Calculated properties

Co3O4 (No. 227) was studied in optB88-vdW (remark: not the ground state), where its magnetic moment equals 0.43 Bohr magnetons per atom.

Within PBE0, Ag2Cu2TeO6 (C2/m) is found to have a magnetic moment of 0.00 Bohr magnetons per atom.

MnV2O6 (No. 15) was studied in r2SCAN, where its magnetic moment equals 0.56 Bohr magnetons per atom.

Within SCAN, SbVSe4 (No. 187) (alternating spin-up and spin-down (0001) planes) is found to have a magnetic moment of 0.00 Bohr magnetons per atom.